Calculated properties

Within r²SCAN, interstitial H near the interface of SiO2 on Si(110) (4.4 Å into the amorphous SiO2 from interface 1, bonded to 1 O at charge +1, bonded to 1 Si at charge -1) (remark: one site in one model; shallow levels aren't counted; its rebonding leaves an atom further out short of a bond; its depth differs with its charge) is found to have a q(EF = E_VBM), Si of 1 e and a stable charge state with the Fermi level at the conduction band minimum of Si of -1 e.
Within transition-state theory on RPBE with r²SCAN+rVV10's prefactor, a single Co adatom on the Ta_0.75Ag_0.25 top layer of Ta(110) (remark: not checked against measurements; functionals disagree on its spin; the added element's arrangement is assumed; the prefactor is assumed, and may be tenfold off) is found to have a surface exchange rate per path for the adatom at 25 °C of 86 s⁻¹, a surface exchange rate per path for the adatom at 100 °C of 11000 s⁻¹, a surface exchange rate per path for the adatom at 250 °C of 2.9e+06 s⁻¹ and a surface exchange rate per path for the adatom at 400 °C of 6.3e+07 s⁻¹.
interstitial H near the interface of amorphous La2O3 on amorphous SiO2 (1.6 Å into the amorphous La2O3 from interface 1, bonded to 1 La + 1 O at charge +1, bonded to 3 La at charge -1) was studied in HSE (remark: one site in one model; its depth differs with its charge), where its total spin magnetic moment (q = +1) equals 0.00 μ_B, its H–O bond length, the shortest bond of the H atom, in charge state +1 equals 0.977 angstrom and its IAO charge on the hydrogen atom (q = +1) equals 0.35 e.
charge-compensated Ba-doped tetragonal HfO2 (P42/nmc) with Ba on 6.25% of cation sites and vacancies on 3.12% of O sites (epitaxially strained to the (111) plane of the polar phase at +2% biaxial strain, in its own lowest-energy orientation, single Hf30Ba2O62 SQS) was studied in GGA-PBEsol (remark: not checked against measurements; the tetragonal cell is distorted, and is tetragonal only on average), where its shortest axis of the pseudocubic unit cell equals 5.127 angstrom, its intermediate pseudo-cubic cell parameter equals 5.132 angstrom and its longest pseudocubic axis equals 5.260 angstrom.
Within GGA-PBEsol, the vacancy–O complex (Vac_Al–O_i) in Al3Pd2 (space group P-3m1) (Al vacancy at Wyckoff 1a) (remark: not checked against measurements; a lower pair with a displaced host atom isn't counted; only metastable, as the same atoms are lower as a pair) is found to have a ΔEf relative to the most stable O site (Pd-rich limit set by E_f = 0 for a native defect) of 2.38 eV, a ΔEf relative to the most stable O site (Al-rich limit set by E_f = 0 for a native defect) of 3.48 eV and a ΔEf relative to the most stable O site (midpoint chemical potentials) of 2.72 eV.
Within GGA-PBEsol, Hf0.5Zr0.5O2 in the polar orthorhombic Pca2_1 structure with Al replacing 6.25% and Ti replacing 3.12% of the cations, charge-balanced by vacancies on 1.56% of the O sites (0 GPa, one Zr15Hf14Al2TiO63 quasirandom supercell, spatially uniform +P to −P switching, tetragonal pathway) (remark: not checked against measurements; the tetragonal structure is distorted) is found to have a polarization switching barrier of 54.5 meV per formula unit, a ΔE(reversed − initial), same dopant site occupancy of 39.2 meV per formula unit and a half the switched polarization along c of 44.5 μC/cm².
Ni at an interstitial site (Ni_i) in cristobalite-like GeSe2 (space group I-42d) was studied in r²SCAN+rVV10 with HSE06 band edges (remark: a lower state may be missing; less sure for a partly filled d or f shell), where its (+1/0) CTL above the VBM equals 1.35 eV, its (+1/0) CTL below the CBM equals 1.03 eV, its (0/−1) CTL above the VBM equals 2.14 eV and its (0/−1) CTL below the CBM equals 0.24 eV.
the TS for the homogeneous vapor-phase exchange of ligands that converts Rh(CH2CHCH2)(CO)2 and In(CH3)3 into Rh(CH3)(CO)2 and In(CH2CHCH2)(CH3)2 (singlet PES) was studied in ωB97X-D3(BJ), where its d(Rh–C) of the breaking bond equals 2.19 angstrom, its Mayer bond order of the breaking Rh–C bond equals 1.31, its d(In–C) of the breaking bond equals 2.41 angstrom, its Mayer bond order of the breaking In–C bond equals 0.36, its incipient Rh–C bond distance equals 2.28 angstrom and its Mayer bond order of the forming Rh-C bond equals 0.67.
the reactant adduct in the vapor-phase ligand-exchange step WH2Cl4 + BH3 → WH3Cl3 + BH2Cl (total electron spin 0) was studied in PBE0-D3(BJ)//ωB97X-D3(BJ) (remark: not checked against measurements), where its H_rel (298 K, separated reactants as zero) equals -100.3 kJ mol⁻¹.
the reaction Rh(cod)(Cp)* → Rh(cyclo[CH2CH2CHCHCH2CHCHCH])(Cp)* + H* on Rh(211) precovered with 7.3 CO per nm² (1.78 nm² cell, cod: 1,5-cyclooctadiene) was studied in harmonic transition-state theory on r²SCAN+rVV10//rev-vdW-DF2 (remark: the same calculation in rev-vdW-DF2 missed its lab check on clean surfaces' barriers; an adsorbate's ring lies on the surface, and has nearly left its metal; the barrier may be far too high, as the path may not begin at the reactant's lowest pose; the slab's lower magnetic state isn't used; may be too fast, as any rise to the separated fragments isn't counted), where its log10 kf(200 °C) in s⁻¹ equals 6.2, its log10 kf(300 °C) in s⁻¹ equals 7.3 and its log10 kf(400 °C) in s⁻¹ equals 8.1.
Co-doped layered hexagonal ZnO (8.33% of cation sites, layers held flat) (fully relaxed Zn44Co4O48 supercell, one special quasi-random structure) was studied in DFT-LDA (remark: not checked against measurements; a structure has almost no gap, so the k-mesh may be too coarse), where its relative energy (wurtzite phase = 0) equals 121.1 meV per formula unit.
Within DD-r²SCAN, vanadium substituting for La in hexagonal La2O3 (total magnetization (μB): 1 for q = +3, 0 for q = +2) (remark: the host also self-traps holes; such barriers missed their lab check, and real ones can be far lower) is found to have a classical thermal barrier for hole capture from the 1D configuration-coordinate model, starting charge state +2 of 0.00 eV and a Marcus barrier for hole capture in charge state +2 of 0.00 eV.
A surface Pd atom (bonded to 9 Pd, and to C of the adsorbate; 0.1 Å above the adsorbate-free surface's top heavy atom; one of 2 alike) beside intact adsorbed Mo(CO)6 on bare (111)-oriented palladium surface (coverage = 0.95/nm2) was studied in RPBE ΔSCF on r²SCAN+rVV10 geometries (remark: its lab check passed, but had no case like this; at best metastable, as a reacted form is lower), where its Pd 3d5/2 binding energy (referenced to the Fermi level, calibrated to one measured line) equals 335.84 eV and its Pd 3d5/2 relative binding energy (substrate line set to zero) equals 0.75 eV.
Within RPBE, diffusion of the interstitial H along the coincidence interface of Si-terminated CoSi2(111) with N-terminated wurtzite AlN(000-1) (9:13 supercell match, relative rotation 13.9°, with the strain (0.7% and 0.7%) applied to AlN) (remark: the same calculation in r2SCAN missed its lab check; an idealized interface) is found to have a migration energy barrier in the [-101] direction of 0.81 eV, a migration energy barrier in the [1-21] direction of 0.81 eV, a lowest-direction migration energy relative to bulk of 0.60 eV and a migration barrier in the easiest direction minus the bulk's, plus the segregation energy of -0.26 eV.
The S–B complex (SC–BC) in 4H-SiC (4H polytype, charge 0, spin 1/2, on the hexagonal site of C and the quasi-cubic site of C, about C1 symmetry, nucleus: C with 4 Si at 1.84 to 1.89 Å, 1.84 Å from the atom with the most spin) was studied in HSE (remark: probably depends on the cell's size), where its isotropic HFCC for ¹³C equals 38.3 MHz, its ¹³C anisotropic hyperfine parameter b (A∥ = a + 2b) equals 0.66 MHz, its local spin population from Voronoi analysis equals 0.027 electrons and its net s-electron spin within the atom's projector augmented-wave sphere equals 0.005 electrons.
The etch step (*Ge)2(*GeH)Ge(OH) + H2O(g) + H2O(g) → (*Ge)(*GeH)Ge(OH)2 + *GeH + H2O(g) (H2O breaking the Ge-Ge back bond, with a second H2O as the proton's relay) on Ge(100)-(2×1), with one OH and one H on each dimer, and every OH on the same side of the row (at the Ge that starts bonded to O at 1.80, Ge at 2.44, Ge at 2.45 and Ge at 2.52 Å, whose 2.45 Å bond breaks, 1.28 nm² cell) was studied in HSE06-D3(BJ)//r²SCAN+rVV10 with a ωB97M-V cluster correction (remark: not checked against measurements), where its simultaneous adsorption energy of both reactant molecules (below zero when bound) equals -1.31 eV, its ΔE (separated reactants → separated products) equals 0.27 eV, its energy of the adsorbed products relative to the separated reactants equals -0.21 eV and its desorption energy of the gas-phase product equals 0.48 eV.
the gas-phase reaction Hf(MeCp)2(CH3)2 + Si(OH)2(OSiH3)2 → Hf(OSi(OH)(OSiH3)2)(MeCp)2(CH3) + CH4 (second reactant: a molecular model of a geminal silanol; surface modeled: silica) was studied in ωB97M-V//ωB97X-D3(BJ) (remark: not checked against measurements), where its singlet TS enthalpy relative to isolated reactants (T = 298 K) equals -0.3 kJ mol⁻¹.
Within ωB97X-D3(BJ), the TS for the homogeneous vapor-phase exchange of ligands that converts RuOF4 and SiH(CH3)3 into RuH(O)F3 and SiF(CH3)3 (singlet PES) is found to have an unsigned imaginary frequency νi of 182 cm-1, a Ru···Si separation in the additional bonding contact between the reactants of 3.07 angstrom, a Ru–Si Mayer BO (additional inter-reactant bond) of 0.18 and a net charge of the first reactant fragment from Hirshfeld population analysis of -0.19 e.
Within r²SCAN+rVV10//rev-vdW-DF2, bond scission in CH2CHCHN(CH2)CH2* to give CH2NCH2* and CH2CHCH* on Si-terminated NiSi2(111) with a pre-existing O adlayer of 7.8 atoms per nm² (1.15 nm² of surface per periodic cell) (remark: the same calculation in rev-vdW-DF2 missed its lab check on clean surfaces' barriers; the surface itself rearranges; the layer rearranges into a lower form than its reference; an adsorbed state may be short-lived; the layer has a lower arrangement that the search missed; counts from the reactant's rearranged layer; the search may have missed a lower arrangement of the layer; may include a further rebuilding of the surface) is found to have a reaction barrier measured from the adsorbed reactant of 1.53 eV.
ruthenium migration along a Σ5 [001](310) symmetric tilt grain boundary of bcc-Mo was studied in GGA-PBEsol (remark: the same calculation in r2SCAN missed its lab check), where its solute segregation energy from the preferred site in bulk molybdenum (negative for binding) equals -0.66 eV.
Y migration by the vacancy mechanism in RuSi (space group Pm-3m) (on Ru's site, paired with a vacancy of Ru) was studied in PBEsol on r²SCAN geometries (remark: the same calculation in r2SCAN missed its lab check; may not be converged with the cell's size; an upper bound), where its activation energy of diffusion at a fixed vacancy concentration equals 2.85 eV.
CH3* → CH2* + H* over Ni/Si-terminated NiSi(111) already carrying 5.2 CH3/nm² (1.16 nm² of surface per periodic cell) was studied in r²SCAN+rVV10//rev-vdW-DF2 (remark: the same calculation in rev-vdW-DF2 missed its lab check on clean surfaces' barriers), where its reaction barrier measured from the adsorbed reactant equals 0.81 eV and its coverage-induced shift of the transition-state energy from its clean-surface value, both relative to the gas phase equals 0.53 eV.
Within RPBE, Ti transport along the Σ11 (113)/[1-10] symmetric tilt grain boundary in face-centred cubic Cu (remark: the same calculation in r2SCAN missed its lab check) is found to have an energy difference between substitutional Ti and the most stable state of Ti there of 0.00 eV and an E(Ti_Cu + V_Cu pair) − E(most stable Ti state there) of 0.65 eV.
Randomly placed Ir atoms on Co sites in CoSi2 (space group Fm-3m) (12.1 per 100 lattice sites, or 36% of the Co sites, atoms at rest, averaged over directions) was studied in LDA + Kubo-Greenwood on PBEsol geometries (remark: a cell changed shape, which a film might not allow), where its residual (zero-temperature) resistivity equals 44.4 μΩ-cm and its ρ_res/c (c = defect concentration) equals 3.7 μΩ cm per % of sites.
A Zn atom (bonded to 4 O; 3.68 Å from the defect) at an O vacancy (charge +2; the missing O was bonded to 1 In, 1 Ga and 1 Zn; nearest metals In at 2.2 Å, Ga at 2.5 Å, Zn at 2.7 Å, Zn at 2.7 Å and In at 3.5 Å) in amorphous indium gallium zinc oxide with an atomic ratio of In:Ga:Zn = 3:2:1 was studied in r²SCAN (remark: such values missed their lab check; a learned potential made the glass; the sign means little, as η is near 1), where its ⁶⁷Zn C_Q equals -20.1 MHz and its asymmetry ηQ of the quadrupole coupling tensor equals 0.94.
An ordered monolayer of the phosphonic acid C10H6F17O3P (R-PO(OH)2 → RPO3H* + H*, R = 1H,1H,2H,2H-perfluorodecyl, H* on a surface anion) on bare monoclinic ZrO2(001) (1.86 molecules per nm², 1 per cell) was studied in optB88-vdW on rev-vdW-DF2 geometries (remark: this kind of calculation missed its lab check; such changes were mostly too negative; the surface may rebuild to a lower form; protons moved, so the layer isn't quite the equation's product; includes a rearrangement of the surface; the reference surface relaxed to a lower form), where its coating-induced work function change Δφ from the vacuum level shift under flat-band conditions equals -0.59 eV.
Within DD-PBE0, O-vacancy defect in an a-In-Zn-O film composition of In:Zn = 1:1 (atomic) (162-atom model no. 3, EF = E_CBM, chemical potential from ½O2) (remark: a learned potential made the glass; not checked against measurements) is found to have a lowest defect formation energy over all sites, charge state 0 of 2.28 eV.
Within r²SCAN+rVV10, the etch step (*N)2SiF2 + HF(g) + HF(g) → (*N)SiF3 + *NH + HF(g) (HF breaking the Si-N back bond, with a second HF as the proton's relay; once the site has reacted with 1 HF; the site also has a dative bond to *NH2) on F/NH-terminated β-Si3N4(0001) (6.0 F/nm², 6.0 NH/nm²) (computational cell spanning 1.50 nm² in the surface plane) (remark: not checked against measurements) is found to have a simultaneous adsorption energy of both reactant molecules (below zero when bound) of -1.19 eV.
A Si dangling bond (backed by two Si and one Ge, a centre of the Pb family) with added NH2 near the interface of SiO2 on Si0.75Ge0.25(001) strained to Si (0.9 Å into the Si0.75Ge0.25 from interface 1) was studied in HISS (remark: one site in one model; shallow levels aren't counted; a lower structure may be missing), where its sole stable charge state within the Si0.75Ge0.25 band gap equals 0.00 e.
The reaction PH3(g) + Cl* → PH2* + HCl(g) (exchange with a surface group; the molecule's H atom bonds to the surface group's Cl atom, and the rest of the molecule stays on the surface) at a surface Ga atom on otherwise adsorbate-free GaAs(110) surface (with an H-terminated As neighbour, 1.35 nm² supercell) was studied in r²SCAN+rVV10 (remark: not checked against measurements), where its reactant adsorption energy (negative if bound) equals -1.06 eV, its ΔE_rxn from the separated reactants to the separated products equals 1.03 eV, its reaction energy ΔE, separated reactants → adsorbed products (before desorption) equals 0.62 eV and its desorption energy of the gaseous product equals 0.41 eV.
Within HSE06 on r²SCAN geometries, a Zn atom (bonded to 5 O; 3.91 Å from the defect) at an O vacancy (charge 0; the missing O was bonded to 1 In and 3 Zn; nearest metals Zn at 1.9 Å, In at 2.2 Å, Zn at 2.3 Å, Zn at 2.3 Å and In at 3.3 Å) in amorphous In-Zn oxide (In:Zn = 2:1) (remark: such values missed their lab check; a learned potential made the glass; includes a lasting rearrangement of the glass) is found to have a ⁶⁷Zn C_Q of -23.3 MHz.
Within G0W0@ωB97X-D3(BJ)//ωB97X-D3(BJ), gaseous GaMe(NiPr2) (name: (diisopropylamido)(methyl)gallium) (remark: not checked against measurements) is found to have a vertical ionization energy from occupied level 7 (counted from the HOMO, degenerate levels as one) of 12.6 eV, a vertical ionization energy from occupied level 8 (counted from the HOMO, degenerate levels as one) of 13.5 eV, a vertical ionization energy from occupied level 9 (counted from the HOMO, degenerate levels as one) of 13.9 eV, a vertical ionization energy from occupied level 10 (counted from the HOMO, degenerate levels as one) of 14.1 eV, a vertical ionization energy from occupied level 11 (counted from the HOMO, degenerate levels as one) of 14.6 eV and a vertical ionization energy from occupied level 12 (counted from the HOMO, degenerate levels as one) of 14.8 eV.